Calculated properties

Calculations on Li on Si's site in 3C-SiC (F-43m) with hybrid DFT (HSE06) yield an emission linewidth at room temperature for hole capture by the -1 charge state of 0.40 eV.